Computed values

Task: estimate the r2SCAN meta-GGA result for tetragonal Th2AlC2 in I4/mmm.
Answer: ρ 9.17 g cm⁻³, decomposition energy ΔEd (compound minus competing phases) -17 meV/atom, cohesive energy of the solid 6.61 eV atom⁻¹ and N(EF) 0.35 per eV per atom

Q: What does r2SCAN meta-GGA give for hexagonal YMgAu in P-62m?
A: The ρ is 7.61 g cm⁻³, the decomposition energy ΔEd (compound minus competing phases) is -37 meV/atom, the cohesive energy of the solid is 3.82 eV atom⁻¹ and the N(EF) is 0.70 per eV per atom.